{"formula": "ordered PtSe0.75S0.25", "sg": "Pm-3m", "xc": "DFT (LDA)", "remark": "doubtful: it includes the strain energy of another functional's geometry", "formation enthalpy [eV/atom]": 0.0}
{"formula": "PdAl4Si", "sg": "R-3m", "xc": "PET-OMat-S (machine-learned potential)", "formation enthalpy [eV/atom]": -0.3}
{"formula": "6H-BaFeO3", "xc": "AM05", "remark": "doubtful: it includes the strain energy of another functional's geometry", "formation enthalpy [eV/atom]": -2.1}
{"formula": "Rb2PdO2", "sg": "Immm", "xc": "MS0", "remark": "doubtful: it includes the strain energy of another functional's geometry", "formation enthalpy [eV/atom]": -1.1}
{"formula": "ordered Ga0.5Al0.5As0.5Sb0.5", "sg": "Pmm2", "xc": "DFT-HSE06", "formation enthalpy [eV/atom]": -0.4}
{"formula": "Zr3Co2RhCu3Si6", "sg": "F222", "xc": "DFT-PBEsol", "formation enthalpy [eV/atom]": -0.7}
{"formula": "Sr2MgBi2", "sg": "Cmc2_1", "xc": "DFT-r2SCAN", "formation enthalpy [eV/atom]": -1.0}
{"formula": "PdZnIn4", "sg": "P4/mmm", "xc": "PET-OMat-S (machine-learned potential)", "formation enthalpy [eV/atom]": -0.2}
{"formula": "Ag2ZnCl4", "sg": "I-4", "xc": "DFT (LDA)", "remark": "doubtful: it includes the strain energy of another functional's geometry", "formation enthalpy [eV/atom]": -0.8}
{"formula": "TlO4Br", "sg": "Pnma", "xc": "DFT (LDA)", "remark": "doubtful: it includes the strain energy of another functional's geometry", "formation enthalpy [eV/atom]": -0.2}
{"formula": "MoRuAl4", "sg": "Cmmm", "xc": "DFT (LDA)", "remark": "doubtful: it includes the strain energy of another functional's geometry", "formation enthalpy [eV/atom]": -0.3}
{"formula": "LaYSi2O7", "sg": "C2", "xc": "DFT (LDA)", "remark": "doubtful: it includes the strain energy of another functional's geometry", "formation enthalpy [eV/atom]": -3.5}
{"formula": "HfZr2Co", "sg": "Cmc21", "xc": "OFR2", "remark": "doubtful: it includes the strain energy of another functional's geometry", "formation enthalpy [eV/atom]": -0.2}
{"formula": "NbGa", "sg": "I4_1/amd", "xc": "PET-OMAD-S (machine-learned potential)", "formation enthalpy [eV/atom]": -0.4}
{"formula": "Cu2Ni5", "sg": "C2/m", "xc": "MACE-MPA-0 (machine-learned potential)", "formation enthalpy [eV/atom]": 0.0}
{"formula": "Au2AgInSb", "sg": "P3m1", "xc": "DFT-r2SCAN", "formation enthalpy [eV/atom]": 0.0}
{"formula": "NiPd5Si3", "sg": "Amm2", "xc": "MACE-MPA-0 (machine-learned potential)", "formation enthalpy [eV/atom]": -0.6}
{"formula": "Ba2ThAg2Se5", "sg": "C2/m", "xc": "DFT-PBEsol", "formation enthalpy [eV/atom]": -1.4}
{"formula": "Mg2PtAg3O6", "sg": "C2/m", "xc": "DFT-r2SCAN", "formation enthalpy [eV/atom]": -1.3}
{"formula": "Ni3Si4", "sg": "C2/m", "xc": "revTPSS", "remark": "doubtful: it includes the strain energy of another functional's geometry", "formation enthalpy [eV/atom]": -0.5}
{"formula": "HfZrN", "sg": "P3m1", "xc": "BLYP", "remark": "doubtful: it includes the strain energy of another functional's geometry", "formation enthalpy [eV/atom]": -1.2}
{"formula": "K2MgGeSe4", "sg": "I-42m", "xc": "DFT-PBEsol", "formation enthalpy [eV/atom]": -1.0}
{"formula": "Ag6SnSO8", "sg": "I41/amd", "xc": "MACE-MPA-0 (machine-learned potential)", "formation enthalpy [eV/atom]": -0.8}
{"formula": "V3IrRh", "sg": "Cmmm", "xc": "MS-PBEl", "remark": "doubtful: it includes the strain energy of another functional's geometry", "formation enthalpy [eV/atom]": -0.3}